Computed values

Formula & Symmetry & Case & experiment & Theory & Remark & Result \\
\hline
Ir$_3$NaB & P6/mmm, No. 191 & - & - & GGA-PBEsol & - & ΔH$_f$ 0.08 eV/atom \\
RuMo$_2$Ti$_2$ & I4/mmm, No. 139 & - & - & r²SCAN & - & density of electronic states g(E) within roughly 0.2 eV on either side of the Fermi level 0.469 states/eV per atom \\
In$_2$CoY & Cmcm, No. 63 & - & - & SG4 & - & average volume per atom 20.0 Å³ per atom \\
LaIr2Ga2 & I4/mmm & - & - & HSE & - & elastic stiffness constant C$_{33}$ 186.7 GPa; elastic stiffness constant C$_{44}$ 59.09 GPa; polycrystalline Poisson's ratio ν (Hill average) 0.277; isotropic aggregate V$_P$ 4.275 km s⁻¹; transverse acoustic velocity v$_T$ in polycrystalline form 2.373 km s⁻¹; elastic Debye temperature θ$_D$ 295.9 K \\
Pt$_2$Ru & P-3m1, No. 164 & - & - & optB88-vdW & - & density of electronic states g(E) within roughly 0.2 eV on either side of the Fermi level 1.368 states/eV per atom; Fermi-surface average of v$_F$ 3.964 10⁵ m/s; Drude plasma energy ħω_p averaged over directions 7.143 eV; Drude plasma frequency for light polarized in the basal plane 7.577 eV; c-axis unscreened plasma energy 6.184 eV; ρ$_{0λ}$ averaged over transport directions 5.136 10⁻¹⁶ Ω m² \\
ZrTiSe4 & P2/m & -1.5% biaxial strain in the (100) plane & - & HSE06+D3(BJ) & - & calculated bandgap 0.00 eV \\
AcMgGeBr & R-3m, No. 166 & P = 1 GPa & - & MACE-MPA-0+D3(BJ) (machine-learned potential) & without LO-TO splitting & highest phonon wavenumber at q = 0 (without LO–TO splitting) 265 cm-1 \\
InZr$_2$N & R3m, No. 160 & - & - & r²SCAN & - & density of electronic states g(E) within roughly 0.2 eV on either side of the Fermi level 0.424 states/eV per atom; Fermi-surface average of v$_F$ 4.198 10⁵ m/s \\
GaIn$_2$Na$_3$O$_6$ & P-31m, No. 162 & -1% [0001] uniaxial strain & - & GW (G0W0@r2SCAN) & - & calculated bandgap 4.18 eV \\
AlCu$_2$Ni$_2$ & I4/mmm, No. 139 & -1% (001) biaxial strain & - & EAM (force field) & without LO-TO splitting & highest phonon wavenumber at q = 0 (without LO–TO splitting) 283 cm-1 \\
PtHgCl$_6$ & C2/m, No. 12 & - & - & HSE06+D3 & - & average volume per atom 25.6 Å³ per atom \\
Sc$_2$S$_3$ & R-3c, No. 167 & - & Sc2S3 (Fddd): band gap 2.8 eV & GW (G0W0@r2SCAN) & - & calculated E$_g$^dir 3.254 eV \\
MnPd$_5$ & Cmmm, No. 65 & - & - & r2SCAN+rVV10 & - & average volume per atom 14.7 Å³ per atom \\
SrO$_4$ & C2/c, No. 15 & - & - & OFR2 & - & density of electronic states g(E) within roughly 0.2 eV on either side of the Fermi level 1.037 states/eV per atom \\
ordered TiS$_{1.5}$Se$_{0.5}$ & C2/m, No. 12 & - & - & r2SCAN+D3(BJ)-ATM & - & ΔH$_f$ -1.52 eV/atom \\
Pt$_4$NiAl$_3$ & I4/mmm, No. 139 & - & - & HSEsol & - & density of electronic states g(E) within roughly 0.4 eV on either side of the Fermi level 0.295 states/eV per atom; highest Gamma-point phonon wavenumber of the calculated cell 360.3 cm-1 \\
6H-ZnS & P6$_3$mc, No. 186 & P = 1.5 GPa & ZnS (phase not stated) at ambient pressure: static permittivity 8.3 (bulk value) & GGA-PBEsol & - & static relative permittivity 8.7 \\
CuCo$_3$Mo$_2$ & R-3m, No. 166 & - & - & GGA-PBEsol & - & net spin moment 0.33 μB/atom \\
ZnLaSi & P-6m2, No. 187 & - & - & PET-OMat-S (machine-learned potential) & - & average volume per atom 22.6 Å³ per atom \\
ZnSiN$_2$ & R-3m, No. 166 & +1% strain along [11-20], no Poisson relaxation & - & HSE & - & calculated E$_g$^dir 4.215 eV \\
ordered Mg$_{0.5}$Zn$_{0.5}$S$_{0.5}$Se$_{0.5}$ & Cc, No. 9 & - & - & r²SCAN & - & highest Gamma-point phonon wavenumber of the calculated cell 345.4 cm-1; energy of mixing ΔE$_{mix}$ (reference states: Mg$_2$SSe and Zn$_2$SSe, both in space group I-42d) 10.84 meV atom⁻¹ \\
PbSn$_2$Ni$_3$ & R32, No. 155 & - & - & DFT-LDA & - & average volume per atom 16.9 Å³ per atom \\
MoVZr$_2$ & R-3m, No. 166 & - & - & r²SCAN & - & elastic Debye temperature θ$_D$ 292.8 K \\
Nb$_5$Si & Cmmm, No. 65 & - & - & GGA-PBEsol & - & average volume per atom 16.8 Å³ per atom \\